DFT results

## α-Al2O3, gallium–zinc defect pair (Ga_{Al}–Zn_{Al}), charge +1, spin 1, about C1 symmetry, nucleus: Zn with 6 O at 1.92 to 2.23 Å, part of the defect, 2.23 Å from the atom with the most spin
HSE06 hybrid DFT results
remark: HSE06, which gave the structure, may spread the hole too far; the isotropic part lacks core polarization
isotropic ⁶⁷Zn hyperfine coupling a: -57.5 MHz
axial ⁶⁷Zn hyperfine coupling b (A∥ = a + 2b): -5.17 MHz